Crystal  Space group  System  Method  Remark  Result
freestanding ZrO2 membrane with (101) faces and 8 cation layers, derived from the polar oIII polymorph (Pca2_1)  -  c as the polar axis, H⁺ adsorbed on the negative surface and O exchanged for N on the positive surface, 1 of each per cell of area 37 Å²  r2SCAN+rVV10  not checked against measurements  effective coordination number CN_eff for cation plane 1, starting from the surface with positive polarization charge 5.2; effective coordination number CN_eff for cation plane 2, starting from the surface with positive polarization charge 6.4; effective coordination number CN_eff for cation plane 3, starting from the surface with positive polarization charge 6.8; effective coordination number CN_eff for cation plane 4, starting from the surface with positive polarization charge 6.8; effective coordination number CN_eff for cation plane 5, starting from the surface with positive polarization charge 6.7; effective coordination number CN_eff for cation plane 6, starting from the surface with positive polarization charge 6.7
clean (100) surface of TiN  -  1,2,4-triazole adsorbed, slab cell with a surface area of 1.16 nm²  r2SCAN+rVV10  not checked against measurements  adsorption energy for molecular (undissociated) adsorption, negative if favourable -1.15 eV
amorphous TiO2 surface bearing 4.1 OH groups per nm²  -  reaction O-H* + MoO2Br2 → O-MoO2Br* + HBr, slab cell with a surface area of 1.46 nm²  r2SCAN+rVV10  not checked against measurements; one patch of a glass that a learned potential made  energy change of reaction from isolated reactants to adsorbed products -0.98 eV; reaction energy to the fully separated products, referenced to the separated reactants -0.51 eV; energy required to desorb the gaseous product 0.47 eV
4-layer WS2 slab with stacking order AbA-CaC-AbA-BcB  -  site order: bottom to top, uppercase = anion  optB86b-vdW  not checked against measurements  lattice constant (fixed at the monolayer value) 3.168 angstrom; interlayer binding energy per unit area per interface 25.05 meV/Å^2; out-of-plane potential difference (top minus bottom, in vacuum) -57.8 mV; 2D sheet polarization normal to the plane (positive toward the top) -0.512 pC/m
Ir monomer at an A step (square microfacet) on Ru(0001)  -  -  transition-state theory on r2SCAN+rVV10 with PBEsol's prefactor  this method missed its lab check on barriers; the slab's magnetism may be an artefact  rate constant k(25 °C) per path for descent of the step by hopping 7.7e-05 s⁻¹; rate constant k(100 °C) per path for descent of the step by hopping 0.16 s⁻¹; rate constant k(250 °C) per path for descent of the step by hopping 980 s⁻¹; rate constant k(400 °C) per path for descent of the step by hopping 120000 s⁻¹
amorphous HfO2 surface with a starting OH density of 6.7 nm⁻², of which 3.3 nm⁻² has been replaced by bromine  -  reaction OH(surface) + 1/2 Br2(g) → Br(surface) + 1/2 O2(g) + 1/2 H2(g), A = 1.20 nm² per surface cell  rev-vdW-DF2//r2SCAN+rVV10  not checked against measurements; a rebuilt layer, which a real surface needn't reach; one patch of a glass that a learned potential made  avg. reaction energy, zero to current coverage 1.57 eV
Cr on Mo's site in free-standing monolayer MoSi2N4  -  -  rev-vdW-DF2  -  preferred charge state when the Fermi level lies at the middle of the band gap 0.00 e
hexagonal cobalt metal (Co)  P63/mmc  cleavage along a (0001) plane doped with S at Co sites, 1 S per 4 primitive in-plane unit cells (planar density 4.78 × 10¹⁴ cm⁻²), electrically neutral cell, fracture plane between layers initially 1.98 Å apart  r2SCAN on rescaled PBEsol geometries  not checked against measurements  change in rigid work of separation per S atom relative to the pure crystal -1.71 eV; critical cleavage stress σ_c for rigid separation, estimated at the PBEsol peak-stress opening 24.2 GPa; relative change in peak traction with respect to the pure crystal, estimated at the PBEsol peak opening -30.2 %
a-In–Ga–Zn–O with cation ratio In:Ga:Zn = 10:1:1  -  O atom (bonded to 3 In at 2.04 to 2.10 Å) (the higher in coupling of 2 such), no defects, quench #4  r2SCAN with semicore states  such values missed their lab check; a learned potential made the glass  ¹⁷O quadrupolar coupling constant C_Q 6.55 MHz
tetragonal hafnium(IV) silicate (HfSiO4)  I41/amd  Ge replacing Hf (Ge_{Hf}), charge -1, spin 1/2, about C2v symmetry, nucleus: O with 1 Si at 1.62 Å, 1 Ge at 2.17 Å and 1 Hf at 2.18 Å, 2.17 Å from the atom with the most spin, mean of 2 alike  PBEsol on HSE06 geometries  this charge is never the stable one  isotropic part of the ¹⁷O hyperfine tensor -83.2 MHz; b(¹⁷O) in A∥ = a + 2b -12.3 MHz; C_Q(¹⁷O) 3.36 MHz; Voronoi atomic spin population ρ 0.084 electrons
the reaction IrH(PF3)4(g) + 1/2 HCOOH(g) → Ir(s) + 4 PF3(g) + 1/2 HCHO(g) + 1/2 H2O(g)  -  -  rev-vdW-DF2  this method missed its lab check, putting depositions too far uphill  electronic contribution to the reaction energy 2.19 eV; Gibbs reaction energy at 200 °C, all gases at 1 bar each -0.72 eV; Gibbs reaction energy at 300 °C, all gases at 1 bar each -1.27 eV; Gibbs reaction energy at 400 °C, all gases at 1 bar each -1.81 eV
cubic elemental silicon (Si)  Fd-3m  H on an interstitial site at the Shockley partial with a 90° angle between Burgers vector and dislocation line, Burgers vector 1/6⟨112⟩, line along ⟨110⟩, glide plane (111), core structure: glide set, with the double-period reconstruction, one defect per 15.4 Å of line  r²SCAN  -  nearest-neighbor distance of H at the dislocation core, charge state +1 1.62 angstrom; q_Löwdin(H) at the dislocation core, defect charge q = +1 -0.09 e; lowest-energy site to core center distance (q = +1) 1.7 angstrom; ΔV/V (Voronoi) of its most favorable site in the clean core (q = +1) -0.5 %
gas-phase reaction BiH2Br → BiH + HBr  -  -  transition-state theory on PBE0-D3(BJ)//ωB97M-V  not checked against measurements; the products need a change of spin  log10 of the high-pressure-limit unimolecular rate constant k∞ in s⁻¹ at 200 °C -0.8; log10 of the high-pressure-limit unimolecular rate constant k∞ in s⁻¹ at 300 °C 1.7; log10 of the high-pressure-limit unimolecular rate constant k∞ in s⁻¹ at 400 °C 3.5
solid Ti2(C6H18N4Si)2(NMe2)4 (C6H18N4Si has SMILES CN(C)[Si]([N-2])(N(C)C)N(C)C)  -  molecular crystal, space group P-1, 1 formula unit per primitive cell  rev-vdW-DF2  -  d_avg(Ti–N) 1.930 angstrom; mean bridged Ti-Ti distance 2.819 Å; shortest intermolecular hydrogen–hydrogen contact distance 2.13 angstrom; closest approach of nitrogen and hydrogen atoms in different molecules 2.65 angstrom; closest approach of carbon and hydrogen atoms in different molecules 2.82 angstrom
Ti-doped wurtzite Al0.67Sc0.33N with Ti on 12.5% of cation sites and charge-compensating vacancies on 4.17% of cation sites  -  zero external stress, random alloy modelled by one Al24Sc16Ti6N48 SQS, no domain walls  HSE06  the same calculation in r2SCAN+rVV10 missed its lab check  piezoelectric modulus d33 66.9 pm/V; piezoelectric modulus d31 -21.9 pm/V; piezoelectric modulus d15 -0.8 pm/V; effective d33,f of a film clamped by its substrate, along c 25.30 pm/V
α-cristobalite SiO2(101) surface with 4.9 single silanol groups per nm²  -  O atom (in C13H17HfO4; bonded to 2 O) of the adsorbed product of the step O-Hf(MeCp)2(OMe)* + O3 → O-Hf(MeCp)(OMe)(MeCpO3)* (earlier: Hf(MeCp)2Me(OMe) binds at O-H and loses Me as CH4), areal coverage of 0.61 per square nanometer  r2SCAN ΔSCF on r2SCAN+rVV10 geometries  its lab check passed, but had no case like this; the product may have lower forms  initial-state O 1s chemical shift referenced to the substrate signal 2.93 eV
an isolated pair of neutral Si and Ir atoms  -  lowest electronic state found, positive if the Ir end is positive  scalar-relativistic r2SCAN  -  dipole moment at a separation of 1.2 Å -1.52 D; dipole moment at a separation of 1.3 Å -1.33 D; dipole moment at a separation of 1.4 Å -0.99 D; dipole moment at a separation of 1.5 Å -0.61 D; dipole moment at a separation of 1.6 Å -0.25 D; dipole moment at a separation of 1.8 Å -0.06 D
Cl at the Σ11 (332)[1-10] symmetric tilt grain boundary in fcc Cu  -  substituting for Cu, 0.83 solute atoms per nm²  r2SCAN + Landauer transport  this method missed its lab check on pure metals' clean boundaries; may not be converged  Δγ_GB (specific resistance change from the clean GB) 0.091 fΩ m²; area-normalized resistance 0.273 fΩ m²; mean reflection coefficient for electrons 23.5 %; Landauer conductance divided by cross-sectional area 0.8586 ×10¹⁵ S/m²
a-In–Ga–Zn–O with cation ratio In:Ga:Zn = 5:1:3  -  Zn atom (bonded to 4 O; 3.87 Å from the defect) at an O vacancy (charge 0; the missing O was bonded to 3 In and 1 Zn; nearest metals In at 1.7 Å, In at 1.9 Å, Zn at 2.2 Å, In at 2.7 Å and In at 3.5 Å)  LAK on r2SCAN geometries  such values missed their lab check; a learned potential made the glass  ⁶⁷Zn quadrupolar coupling constant C_Q 18.2 MHz
reaction WO2Cl(g) → WO2(g) + Cl(g)  -  -  ωB97M-V//ωB97X-D3(BJ)  not checked against measurements; spin-contaminated  D_0 4.85 eV
C on the N site at the 180° domain boundary on the (10-10) plane in wurtzite AlN  -  zigzag IDB*, +2% biaxial strain perpendicular to c, q = -1, 93 Å² of wall per defect, moving wall constrained to stay flat  PBEsol on r2SCAN+rVV10 geometries  not checked against measurements  energy barrier for moving the defect-free domain wall over the same wall area 2.288 eV
the gas-phase dissociative ionization e⁻ + ScCl2(SH) → ScCl2⁺ + SH + 2 e⁻  -  -  ωB97M-V//ωB97X-D3(BJ)  not checked against measurements  minimum energy thermochemically required for the reaction at 0 K 11.04 eV
gas-phase reaction Sr(C5Me5)2 → Sr(C5Me5) + C5Me5  -  -  a collision-limit estimate on PBE0-D3(BJ)  not checked against measurements  upper-limit estimate of log10(k_∞ / s⁻¹) at T = 200 °C -14.6; upper-limit estimate of log10(k_∞ / s⁻¹) at T = 300 °C -8.5; upper-limit estimate of log10(k_∞ / s⁻¹) at T = 400 °C -4.3
the gas-phase dissociative ionization e⁻ + SiH2(OMe2) → SiH(OMe2)⁺ + H + 2 e⁻  -  -  B2GP-PLYP-D3(BJ)//ωB97X-D3(BJ)  not checked against measurements  minimum energy thermochemically required for the reaction at 0 K 9.06 eV
wurtzite GaN with Sc on 8.33% of the cation sites  -  (0001) film at +3% biaxial strain, one quasi-random Ga44Sc4N48 cell  r²SCAN  not checked against measurements  electromechanical coupling coefficient k_t² 6.3 %
the gas-phase abstraction In(CH3)3 + H → In(CH2)(CH3)2 + H2  -  -  PW6B95-D3(BJ)//ωB97X-D3(BJ)  the same calculation in ωB97M-V missed its lab check on activation energies  enthalpy of the doublet transition state relative to the separated reactants at 298 K 23.8 kJ mol⁻¹
adsorbed SiIN(CH3)2 on the silicon-terminated (210) surface of HfSi (indexed with b < c < a)  -  -  rev-vdW-DF2  some starts fell apart, so it may be short-lived  length of the Si–I bond in the adsorbed state 2.76 angstrom
SnF4(001) facet  -  ligand transfer F* + SiCl2(CH3)2 → Cl* + SiFCl(CH3)2, which hands Cl to a top Sn atom (originally bonded to 6 F), A = 1.65 nm² per surface cell  transition-state theory on RPBE//r2SCAN+rVV10  r2SCAN+rVV10 missed its lab check on barriers; a higher saddle may lie on the way  log10 of the rate in s⁻¹ at which a free site reacts over the barrier with the gas at 1 Torr, 150 °C -17.7; log10 of the rate in s⁻¹ at which a free site reacts over the barrier with the gas at 1 Torr, 250 °C -14.3; log10 of the rate in s⁻¹ at which a free site reacts over the barrier with the gas at 1 Torr, 350 °C -12.1
amorphous InGaZnO4 (cooled at 270 K/ps)  -  O atom (bonded to 1 In and 2 Ga at 1.86 to 2.12 Å), defect-free, quenched sample 6  LAK on r2SCAN geometries  such values missed their lab check; a learned potential made the glass  ¹⁷O quadrupolar coupling constant C_Q 5.15 MHz
WOCl3 adsorbed on the W (110) facet  -  -  RPBE//rev-vdW-DF2  the same calculation in rev-vdW-DF2 missed its lab check  adsorbate binding energy (negative = attractive) -3.43 eV; formation energy w.r.t. W(s) + HCl(g) + H2O(g) + H2(g) -3.85 eV
gaseous ScCl2(SH)  -  name: dichloro(sulfanyl)scandium  ωB97M-V//ωB97X-D3(BJ)  -  S 3p character of the vertically ionized orbital 87 %; Sc 3d character of the vertically ionized orbital 10 %; RMS radius of the orbital vacated by vertical ionization 1.4 angstrom
gaseous Rh(C4H6)  -  name: (butadiene)rhodium  binary-encounter-Bethe (BEB) theory on Hartree-Fock orbitals with an ωB97M-V threshold  not checked against measurements; Hartree-Fock's electronic state may differ from DFT's  total cross section for ionization by electron impact at 8 eV 0.301 Å²; total cross section for ionization by electron impact at 10 eV 0.915 Å²; total cross section for ionization by electron impact at 12 eV 1.90 Å²; total cross section for ionization by electron impact at 15 eV 3.76 Å²; total cross section for ionization by electron impact at 20 eV 7.02 Å²; total cross section for ionization by electron impact at 30 eV 11.6 Å²